First-principles data

PBEsol predicts that polar orthorhombic (Pca21) ZrO2 with Ga on 3.12% of the cation sites and Nb on 3.12% of the cation sites (stress-free, one quasi-random Zr30GaNbO64 cell, uniform polarization reversal with the polar and spacer layers swapping roles) (remark: not checked against measurements) has an energy of the switched state referenced to the as-built state, dopants staying on the same sites of -1.0 meV per formula unit and a spontaneous polarization P$_s$ (half the switched charge along c) of 52.0 μC/cm².

r²SCAN+rVV10 gives polar Pca2₁ ZrO$_2$ containing B on 6.25% of cation sites together with compensating O-site vacancies on 1.56% of O sites (stress-free, one Zr$_{30}$B$_2$O$_{63}$ SQS, homogeneous ferroelectric reversal along the tetragonal-mediated path) (remark: not checked against measurements; the tetragonal structure is distorted) an energy of the switched state referenced to the as-built state, dopants staying on the same sites of 8.0 meV per formula unit and a spontaneous polarization P$_s$ (half the switched charge along c) of 45.6 μC/cm².

PBEsol predicts that ZrO$_2$ (Pca2₁) doped with Sn at 3.12% of the cation sublattice (no applied stress, Zr$_{31}$SnO$_{64}$ quasirandom supercell (one configuration), homogeneous reversal via polar-spacer layer interchange) (remark: not checked against measurements) has an energy of the switched state referenced to the as-built state, dopants staying on the same sites of -0.1 meV per formula unit and a spontaneous polarization P$_s$ (half the switched charge along c) of 53.4 μC/cm².

PBEsol predicts that polar orthorhombic (Pca21) HfO$_2$ with Al on 6.25% of the cation sites and compensating vacancies on 1.56% of the O sites, with the dopants filling adjacent cation planes in turn, normal to the polar phase's b axis (stress-free Hf$_{30}$Al$_2$O$_{63}$ supercell, uniform polarization switching with interchange of the polar and nonpolar layers) (remark: not checked against measurements) has an energy of the switched state referenced to the as-built state, dopants staying on the same sites of 9.3 meV per formula unit and a spontaneous polarization P$_s$ (half the switched charge along c) of 44.9 μC/cm².

LDA predicts that Pca2₁ Hf$_{0.5}$Zr$_{0.5}$O$_2$ with Al on 12.5% and Ta on 12.5% of the cation sites (no applied stress, Hf$_{12}$Zr$_{12}$Al$_4$Ta$_4$O$_{64}$ quasirandom supercell (one configuration), homogeneous reversal via polar-spacer layer interchange) (remark: not checked against measurements) has an energy of the switched state referenced to the as-built state, dopants staying on the same sites of 10.7 meV per formula unit and a spontaneous polarization P$_s$ (half the switched charge along c) of 46.2 μC/cm².

LDA gives Hf$_{0.5}$Zr$_{0.5}$O$_2$ (Pca2₁) doped with Ce at 3.12% of the cation sublattice (no applied stress, Zr$_{16}$Hf$_{15}$CeO$_{64}$ quasirandom supercell (one configuration), homogeneous reversal via polar-spacer layer interchange) (remark: not checked against measurements) an energy of the switched state referenced to the as-built state, dopants staying on the same sites of -0.5 meV per formula unit and a spontaneous polarization P$_s$ (half the switched charge along c) of 55.2 μC/cm².

r2SCAN predicts that HfO$_2$ in the polar orthorhombic Pca2_1 structure with Zr replacing 50% of the cations, the dopants filling adjacent (001) cation planes of the polar phase in turn (stress-free Hf$_{16}$Zr$_{16}$O$_{64}$ supercell, uniform polarization switching with interchange of the polar and nonpolar layers) (remark: not checked against measurements) has an energy of the switched state referenced to the as-built state, dopants staying on the same sites of 0.0 meV per formula unit and a spontaneous polarization P$_s$ (half the switched charge along c) of 51.9 μC/cm².

r²SCAN+rVV10 predicts that Pca21-phase Hf$_{0.5}$Zr$_{0.5}$O$_2$ with W on 6.25% and vacancies on 3.12% of the cation sites, the vacancies compensating the dopant charge (no applied stress, Zr$_{15}$Hf$_{14}$W$_2$O$_{64}$ quasirandom supercell (one configuration), homogeneous reversal via polar-spacer layer interchange) (remark: not checked against measurements) has an energy of the switched state referenced to the as-built state, dopants staying on the same sites of 9.9 meV per formula unit and a spontaneous polarization P$_s$ (half the switched charge along c) of 56.2 μC/cm².

PBEsol gives Pca2₁ Hf$_{0.5}$Zr$_{0.5}$O$_2$ with Ga on 3.12% and Ta on 3.12% of the cation sites (no applied stress, Hf$_{15}$Zr$_{15}$GaTaO$_{64}$ quasirandom supercell (one configuration), homogeneous reversal via polar-spacer layer interchange) (remark: not checked against measurements) an energy of the switched state referenced to the as-built state, dopants staying on the same sites of -0.9 meV per formula unit and a spontaneous polarization P$_s$ (half the switched charge along c) of 52.4 μC/cm².

r2SCAN predicts that polar Pca2₁ HfO$_2$ containing Mg on 3.12% of cation sites together with compensating O-site vacancies on 1.56% of O sites ((111) film with ε$_{xx}$ = ε$_{yy}$ = -1% in the film plane, one Hf$_{31}$MgO$_{63}$ SQS supercell, homogeneous reversal, former spacer layers carrying the polarization afterwards and former polar layers acting as spacers) (remark: not checked against measurements) has an energy of the switched state referenced to the as-built state, dopants staying on the same sites of 21.4 meV per formula unit and a spontaneous polarization P$_s$ (half the switched charge along c) of 50.9 μC/cm².

PBEsol predicts that Pca2₁ ZrO$_2$ with La on 6.25% and Ta on 6.25% of the cation sites (stress-free, one Zr$_{28}$La$_2$Ta$_2$O$_{64}$ SQS, homogeneous ferroelectric reversal along the tetragonal-mediated path) (remark: not checked against measurements) has an energy of the switched state referenced to the as-built state, dopants staying on the same sites of -6.0 meV per formula unit and a spontaneous polarization P$_s$ (half the switched charge along c) of 51.9 μC/cm².

LDA predicts that polar orthorhombic (Pca21) HfO2 with Si on 6.25% of the cation sites ((111) film at +2% biaxial strain, one quasi-random Hf30Si2O64 cell, uniform polarization reversal with the polar and spacer layers swapping roles) (remark: not checked against measurements; the polar phase is strongly distorted) has an energy of the switched state referenced to the as-built state, dopants staying on the same sites of -0.1 meV per formula unit and a spontaneous polarization P$_s$ (half the switched charge along c) of 35.7 μC/cm².

PBEsol gives polar orthorhombic (Pca21) ZrO2 with Y on 3.12% of the cation sites and Ta on 3.12% of the cation sites (stress-free, one quasi-random Zr30YTaO64 cell, uniform polarization reversal with the polar and spacer layers swapping roles) (remark: not checked against measurements) an energy of the switched state referenced to the as-built state, dopants staying on the same sites of 0.0 meV per formula unit and a spontaneous polarization P$_s$ (half the switched charge along c) of 54.0 μC/cm².

LDA gives Hf$_{0.5}$Zr$_{0.5}$O$_2$ (Pca2₁) doped with Ce at 6.25% of the cation sublattice ((111) film with ε$_{xx}$ = ε$_{yy}$ = +2% in the film plane, one Hf$_{15}$Zr$_{15}$Ce$_2$O$_{64}$ SQS supercell, homogeneous reversal, former spacer layers carrying the polarization afterwards and former polar layers acting as spacers) (remark: not checked against measurements) an energy of the switched state referenced to the as-built state, dopants staying on the same sites of 0.4 meV per formula unit and a spontaneous polarization P$_s$ (half the switched charge along c) of 49.2 μC/cm².

LDA gives polar Pca2₁ HfO$_2$ containing Ni on 9.38% of cation sites together with compensating O-site vacancies on 4.69% of O sites (stress-free, one Hf$_{29}$Ni$_3$O$_{61}$ SQS, homogeneous ferroelectric reversal along the tetragonal-mediated path) (remark: not checked against measurements; an electronic state is unsure) an energy of the switched state referenced to the as-built state, dopants staying on the same sites of 22.5 meV per formula unit.

LDA predicts that polar Pca2₁ HfO$_2$ containing Ca on 3.12% of cation sites together with compensating O-site vacancies on 1.56% of O sites (no applied stress, Hf$_{31}$CaO$_{63}$ quasirandom supercell (one configuration), homogeneous reversal via polar-spacer layer interchange) (remark: not checked against measurements) has an energy of the switched state referenced to the as-built state, dopants staying on the same sites of 20.2 meV per formula unit and a spontaneous polarization P$_s$ (half the switched charge along c) of 52.7 μC/cm².

r2SCAN gives polar orthorhombic (Pca21) Hf0.5Zr0.5O2 with La on 6.25% of the cation sites and compensating vacancies on 1.56% of the O sites ((111) film at -2% biaxial strain, one quasi-random Hf15Zr15La2O63 cell, uniform polarization reversal with the polar and spacer layers swapping roles) (remark: not checked against measurements) an energy of the switched state referenced to the as-built state, dopants staying on the same sites of 33.4 meV per formula unit and a spontaneous polarization P$_s$ (half the switched charge along c) of 48.6 μC/cm².

r2SCAN predicts that Hf$_{0.5}$Zr$_{0.5}$O$_2$ (Pca2₁) doped with Ge at 6.25% of the cation sublattice ((111) film with ε$_{xx}$ = ε$_{yy}$ = +2% in the film plane, one Hf$_{15}$Zr$_{15}$Ge$_2$O$_{64}$ SQS supercell, homogeneous reversal, former spacer layers carrying the polarization afterwards and former polar layers acting as spacers) (remark: not checked against measurements) has an energy of the switched state referenced to the as-built state, dopants staying on the same sites of 0.6 meV per formula unit and a spontaneous polarization P$_s$ (half the switched charge along c) of 32.6 μC/cm².

r2SCAN gives polar Pca2₁ Hf$_{0.5}$Zr$_{0.5}$O$_2$ containing Gd on 6.25% of cation sites together with compensating O-site vacancies on 1.56% of O sites (uniform switching through the tetragonal structure, (001) film, ε$_{biax}$ = +1%, one quasirandom Hf$_{15}$Zr$_{15}$Gd$_2$O$_{63}$ cell) (remark: not checked against measurements; the tetragonal structure is no minimum here, so the path may pass by others) an energy of the switched state referenced to the as-built state, dopants staying on the same sites of 20.0 meV per formula unit and a spontaneous polarization P$_s$ (half the switched charge along c) of 43.1 μC/cm².

LDA gives Pca2₁ HfO$_2$ with Lu on 6.25% and Ta on 6.25% of the cation sites (no applied stress, Hf$_{28}$Lu$_2$Ta$_2$O$_{64}$ quasirandom supercell (one configuration), homogeneous reversal via polar-spacer layer interchange) (remark: not checked against measurements) an energy of the switched state referenced to the as-built state, dopants staying on the same sites of -1.1 meV per formula unit and a spontaneous polarization P$_s$ (half the switched charge along c) of 56.8 μC/cm².

LDA predicts that polar orthorhombic (Pca21) HfO2 with Al on 6.25% of the cation sites, Ti on 3.12% of the cation sites and compensating vacancies on 1.56% of the O sites (stress-free, one quasi-random Hf29Al2TiO63 cell, uniform polarization reversal with the polar and spacer layers swapping roles) (remark: not checked against measurements) has an energy of the switched state referenced to the as-built state, dopants staying on the same sites of 22.3 meV per formula unit and a spontaneous polarization P$_s$ (half the switched charge along c) of 47.3 μC/cm².

PBEsol predicts that polar orthorhombic (Pca2_1) ZrO$_2$, La on 6.25% of cation sites, Ge on 3.12% of cation sites, compensating O vacancies on 1.56% of O sites (stress-free, one Zr$_{29}$La$_2$GeO$_{63}$ SQS, homogeneous ferroelectric reversal along the tetragonal-mediated path) (remark: not checked against measurements) has an energy of the switched state referenced to the as-built state, dopants staying on the same sites of 17.0 meV per formula unit and a spontaneous polarization P$_s$ (half the switched charge along c) of 43.2 μC/cm².

LDA gives polar Pca2₁ HfO$_2$ containing Ca on 3.12% of cation sites together with compensating O-site vacancies on 1.56% of O sites ((111) film with ε$_{xx}$ = ε$_{yy}$ = +1% in the film plane, one Hf$_{31}$CaO$_{63}$ SQS supercell, homogeneous reversal, former spacer layers carrying the polarization afterwards and former polar layers acting as spacers) (remark: not checked against measurements) an energy of the switched state referenced to the as-built state, dopants staying on the same sites of 16.1 meV per formula unit and a spontaneous polarization P$_s$ (half the switched charge along c) of 51.0 μC/cm².

LDA predicts that Pca2₁ Hf$_{0.5}$Zr$_{0.5}$O$_2$ with Y on 12.5% and Nb on 12.5% of the cation sites (no applied stress, Hf$_{12}$Zr$_{12}$Y$_4$Nb$_4$O$_{64}$ quasirandom supercell (one configuration), homogeneous reversal via polar-spacer layer interchange) (remark: not checked against measurements) has an energy of the switched state referenced to the as-built state, dopants staying on the same sites of -6.2 meV per formula unit and a spontaneous polarization P$_s$ (half the switched charge along c) of 55.9 μC/cm².

PBEsol gives polar orthorhombic (Pca21) Hf0.5Zr0.5O2 with La on 6.25% of the cation sites and F on 3.12% of the anion sites (stress-free, one quasi-random Hf15Zr15La2O62F2 cell, uniform polarization reversal with the polar and spacer layers swapping roles) (remark: not checked against measurements) an energy of the switched state referenced to the as-built state, dopants staying on the same sites of 31.3 meV per formula unit and a spontaneous polarization P$_s$ (half the switched charge along c) of 49.2 μC/cm².

PBEsol gives polar orthorhombic (Pca2_1) Hf$_{0.5}$Zr$_{0.5}$O$_2$, Al on 3.12% of cation sites, Y on 3.12% of cation sites, compensating O vacancies on 1.56% of O sites (no applied stress, Hf$_{15}$Zr$_{15}$AlYO$_{63}$ quasirandom supercell (one configuration), homogeneous reversal via polar-spacer layer interchange) (remark: not checked against measurements) an energy of the switched state referenced to the as-built state, dopants staying on the same sites of 21.9 meV per formula unit and a spontaneous polarization P$_s$ (half the switched charge along c) of 47.1 μC/cm².

LDA predicts that polar orthorhombic (Pca21) Hf0.5Zr0.5O2 with Gd on 6.25% of the cation sites and Ta on 6.25% of the cation sites (stress-free, one quasi-random Hf14Zr14Gd2Ta2O64 cell, uniform polarization reversal with the polar and spacer layers swapping roles) (remark: not checked against measurements) has an energy of the switched state referenced to the as-built state, dopants staying on the same sites of -2.6 meV per formula unit and a spontaneous polarization P$_s$ (half the switched charge along c) of 56.1 μC/cm².

r²SCAN+rVV10 predicts that polar orthorhombic (Pca21) ZrO2 with La on 6.25% of the cation sites, Si on 3.12% of the cation sites and compensating vacancies on 1.56% of the O sites (stress-free, one quasi-random Zr29La2SiO63 cell, uniform polarization reversal through the tetragonal structure) (remark: not checked against measurements) has an energy of the switched state referenced to the as-built state, dopants staying on the same sites of 29.4 meV per formula unit and a spontaneous polarization P$_s$ (half the switched charge along c) of 39.9 μC/cm².

r2SCAN gives polar Pca2₁ HfO$_2$ containing Nd on 6.25% of cation sites together with compensating O-site vacancies on 1.56% of O sites (no applied stress, Hf$_{30}$Nd$_2$O$_{63}$ quasirandom supercell (one configuration), homogeneous reversal via polar-spacer layer interchange) (remark: not checked against measurements) an energy of the switched state referenced to the as-built state, dopants staying on the same sites of 22.9 meV per formula unit and a spontaneous polarization P$_s$ (half the switched charge along c) of 45.8 μC/cm².

r²SCAN+rVV10 gives polar orthorhombic (Pca21) Hf0.5Zr0.5O2 with Y on 6.25% of the cation sites and compensating vacancies on 1.56% of the O sites ((111) film at +3% biaxial strain, one quasi-random Hf15Zr15Y2O63 cell, uniform polarization reversal with the polar and spacer layers swapping roles) (remark: not checked against measurements) an energy of the switched state referenced to the as-built state, dopants staying on the same sites of 4.6 meV per formula unit, a spontaneous polarization P$_s$ (half the switched charge along c) of 37.0 μC/cm² and a projection of the spontaneous electric polarisation onto the film normal of 20.8 μC/cm².

r²SCAN+rVV10 gives polar Pca2₁ Hf$_{0.5}$Zr$_{0.5}$O$_2$ containing Sc on 6.25% of cation sites together with compensating O-site vacancies on 1.56% of O sites ((001) film with ε$_{xx}$ = ε$_{yy}$ = +3% in the film plane, one Hf$_{15}$Zr$_{15}$Sc$_2$O$_{63}$ SQS supercell, homogeneous reversal, former spacer layers carrying the polarization afterwards and former polar layers acting as spacers) (remark: not checked against measurements) an energy of the switched state referenced to the as-built state, dopants staying on the same sites of 1.9 meV per formula unit and a spontaneous polarization P$_s$ (half the switched charge along c) of 37.8 μC/cm².

LDA predicts that ZrO$_2$ (Pca2₁) doped with Ti at 6.25% of the cation sublattice ((111) film with ε$_{xx}$ = ε$_{yy}$ = +3% in the film plane, one Zr$_{30}$Ti$_2$O$_{64}$ SQS supercell, homogeneous reversal, former spacer layers carrying the polarization afterwards and former polar layers acting as spacers) (remark: not checked against measurements; the polar phase is strongly distorted) has an energy of the switched state referenced to the as-built state, dopants staying on the same sites of 0.0 meV per formula unit and a spontaneous polarization P$_s$ (half the switched charge along c) of 41.7 μC/cm².